Calculated properties

evGW0@PBEsol run on rhombohedral ordered Mg₀.₈Hg₀.₂S (space group R3m, No. 160) finished: calculated smallest valence-to-conduction band gap at the same k-point = 2.340 eV
PET-OMAD-S (machine-learned potential) run on B1 cadmium sulphide, [001] axis strained uniaxially by +1.5% finished: ΔE vs. the undeformed cell = 1.425 meV atom⁻¹, σ_uniaxial (tensile > 0) = 1.492 GPa
r2SCAN meta-GGA run on monoclinic B1 O1 Ti4 (space group P2/m, No. 10) finished: enthalpy of formation = -1.17 eV per atom
AM05 run on triclinic Cl3 F1 Rb1 Sb1 (space group P1, No. 1) (remark: doubtful) finished: directionally averaged hole effective mass (harmonic mean) = 3.073 m_e
AM05 run on orthorhombic La-Cu-Ni compound La₆Cu₃Ni (space group Amm2, No. 38), [010] axis strained uniaxially by +1% finished: average DOS within approximately ±0.2 eV of the Fermi level = 1.101 states/eV per atom
HSE06 hybrid DFT run on Rb2Cu2SSe (space group Amm2), on the lattice of Cs2Cu2SSe finished: calculated energy band gap = 2.51 eV
mTASK run on rhombohedral As2 Ba3 O8 (space group R3̄m, No. 166) finished: calculated smallest valence-to-conduction band gap at the same k-point = 7.009 eV
DFT-LDA run on tetragonal Ti-Nb compound TiNb₃ (space group P4/nmm, No. 129) finished: average DOS within approximately ±0.2 eV of the Fermi level = 1.661 states/eV per atom
DFT (PBEsol) run on monoclinic Cu2 Hg1 S1 Se3 Ti1 (space group Cm, No. 8), +1.5% shear, axes [001] and [010] finished: calculated energy band gap = 0.15 eV
DFT (PBEsol) run on rhombohedral strontium palladium fluoride (SrPdF₆) (space group R3̄, No. 148) finished: lowest optical phonon frequency at Γ (imaginary shown as negative) = 90.22 1/cm, mean high-frequency relative permittivity = 2.582, direction-averaged n(0) = 1.607, ne − no = 0.031
DFT-LDA run on cubic Cu-Sn-Bi compound CuSnBi (space group F4̄3m, No. 216) finished: enthalpy of formation = 0.13 eV per atom
DFT-LDA run on IrRu (space group Pm-3m) finished: average DOS within approximately ±0.2 eV of the Fermi level = 2.214 states/eV per atom, Fermi-surface average of vF = 2.886 10⁵ m/s, degree of spin polarisation around EF = 1.15 %, highest spin magnetic moment among all atomic sites = 0.068 Bohr magnetons
GW (G0W0 from r2SCAN) run on tetragonal strontium iron sulfide (SrFe₂S₄) (space group I4/m, No. 87), lattice parameters set to BaFe₂S₄ values finished: calculated smallest valence-to-conduction band gap at the same k-point = 2.862 eV
HSE06 hybrid DFT run on L12 Ni3Sn (space group Pm-3m), +0.8% uniaxial strain along [001] finished: average DOS within approximately ±0.2 eV of the Fermi level = 0.422 states/eV per atom, Fermi-surface average of vF = 2.341 10⁵ m/s, ΔE vs. the undeformed cell = 0.443 meV atom⁻¹, σ_uniaxial (tensile > 0) = 1.368 GPa
r2SCAN meta-GGA run on cubic Fe-Pd compound Fe₇Pd (space group Im3̄m, No. 229) finished: density = 8.406 g cm⁻³, average nearest-neighbour interatomic distance = 2.517 angstrom, lattice constant a = 5.814 angstrom, average Pd-site bond length (8 nearest neighbors) = 2.517 angstrom
DFT (PBEsol) run on cubic yttrium aluminum fluoride (YAlF₆) (space group Fm3̄m, No. 225) (remark: doubtful) finished: directionally averaged hole effective mass (harmonic mean) = 3.778 m_e
PET-MAD-S 1.6 (machine-learned potential) run on tetragonal C2 N2 Nb3 Ti1 (space group I4/mmm, No. 139) finished: C44 = 100.9 GPa, VRH Poisson's ratio = 0.274, speed of sound (longitudinal, polycrystalline) = 7.832 km s⁻¹, speed of sound (shear waves, polycrystal) = 4.369 km s⁻¹, θD from the mean sound velocity = 655.2 K
DFT (PBEsol) run on pseudobrookite-type aluminium titanate finished: cell volume per atom = 10.2 Å³ per atom
PET-OMAD-S+D3(BJ) (machine-learned potential) run on trigonal Cl2 S1 Sr2 (space group P3̄m1, No. 164) finished: G_VRH = 15.94 GPa, Hill Young's modulus EH = 41.99 GPa, C11 = 68.37 GPa, C12 = 35.95 GPa, C13 = 35.61 GPa, C33 = 34.00 GPa
DFT (PBEsol) run on hexagonal Ca-Ni-Ga compound CaNi₂Ga (space group P6₃/mmc, No. 194) (remark: without LO-TO splitting) finished: top zone-centre optical mode = 277 1/cm
DFT (PBEsol) run on HfSiC2 (space group P63mc), at 7.5 GPa finished: lowest optical phonon frequency at Γ (imaginary shown as negative) = 36.66 1/cm
r2SCAN meta-GGA run on orthorhombic silver scandium fluoride (Ag₂ScF₅) (space group Immm, No. 71) finished: density = 5.116 g cm⁻³, average nearest-neighbour interatomic distance = 2.119 angstrom, lattice constant a = 4.022 angstrom, b = 5.645 angstrom, unit-cell edge length c = 10.17 angstrom, average Sc-site bond length (6 nearest neighbors) = 2.008 angstrom
r2SCAN meta-GGA run on cubic V-Pd compound VPd₇ (space group Fm3̄m, No. 225) (remark: without LO-TO splitting) finished: top zone-centre optical mode = 234 1/cm
evGW0@r2SCAN run on monoclinic strontium orthosilicate (space group P2₁/m, No. 11), pressurized to 4 GPa finished: calculated smallest valence-to-conduction band gap at the same k-point = 7.551 eV
HSE06 hybrid DFT run on Al4N3P (space group Pm), -1.5% biaxial strain in the (001) plane finished: longest Al bond length in the first coordination shell = 2.034 angstrom, out-of-plane strain normal to (001) = 1.054 %
PBE0-1/3 run on trigonal calcium magnesium telluride (Ca₂MgTe₃) (space group P3̄m1, No. 164) finished: calculated smallest valence-to-conduction band gap at the same k-point = 4.316 eV
MACE-MPA-0 (machine-learned potential) run on Mg2ZrS4 (space group C2/m) finished: cell volume per atom = 23.5 Å³ per atom
GW (G0W0 from r2SCAN) run on SrAl2S4 (space group I422), -0.8% biaxial strain in the (110) plane finished: calculated energy band gap = 5.72 eV
HSE06 hybrid DFT run on trigonal Br1 Cs3 F2 (space group P3̄m1, No. 164), (101̄0) biaxial strain, ε = -1.5% finished: calculated smallest valence-to-conduction band gap at the same k-point = 5.476 eV
r2SCANh run on trigonal ordered Cd₀.₅Zn₀.₅S₀.₆₂₅Se₀.₃₇₅ (space group P3m1, No. 156), lattice parameters set to Mg₄Zn₄S₅Se₃ values finished: calculated smallest valence-to-conduction band gap at the same k-point = 1.815 eV
DFT (PBEsol) run on orthorhombic Ta-Ru-Ir-Co compound TaRuIrCo (space group Pmmm, No. 47) finished: average DOS within approximately ±0.2 eV of the Fermi level = 0.855 states/eV per atom, Fermi-surface average of vF = 3.963 10⁵ m/s
DFT-LDA run on cubic Mg-Y-Zn-Ga compound MgYZnGa (space group F4̄3m, No. 216), lattice parameters set to MgYAuGa values finished: average DOS within approximately ±0.2 eV of the Fermi level = 0.238 states/eV per atom, Fermi-surface average of vF = 5.990 10⁵ m/s